Simulation summary

Q: What does r2SCAN give for Pd3Te2 (Ibam)?
A: The resistivity times mean free path along worst axis is 19.2 ×10⁻¹⁶ Ω m².

Q: What does r2SCAN give for MnNiZn2 (I4/mmm)?
A: The resistivity times mean free path along worst axis is 10.6 ×10⁻¹⁶ Ω m² and the spin polarisation of current is 53 %.

Q: What does r2SCAN+rVV10 give for La8As3PS4 (R-3m)?
A: The resistivity times mean free path along worst axis is 22.9 ×10⁻¹⁶ Ω m².

Task: estimate the r2SCAN result for YRhGa6 (P4/mmm).
Answer: resistivity times mean free path along worst axis 19.0 ×10⁻¹⁶ Ω m²

Task: estimate the r2SCAN result for Ni3Co3S8 (R-3m).
Answer: resistivity times mean free path along worst axis 19.7 ×10⁻¹⁶ Ω m²

Task: estimate the r2SCAN result for α-ThSi2-type americium disilicide.
Answer: resistivity times mean free path along worst axis 52.4 ×10⁻¹⁶ Ω m²

Task: estimate the r2SCAN result for Ba2Zn3Al5 (P-4m2).
Answer: resistivity times mean free path along worst axis 26.9 ×10⁻¹⁶ Ω m²

Q: What does r2SCAN give for Mg4Ga5Sn (P4/mmm)?
A: The resistivity times mean free path along worst axis is 11.8 ×10⁻¹⁶ Ω m².